| crystal | space group | theory | density of states within about 0.4 eV of the Fermi level [states/eV per atom] |
|---|---|---|---|
| PdAg₂ | Pnma | r2SCAN+SOC | 0.320 |